r2SCAN gives Ni2In2Ga (Immm) a (ρλ)_max (worst transport axis) of 13.7 ×10⁻¹⁶ Ω m².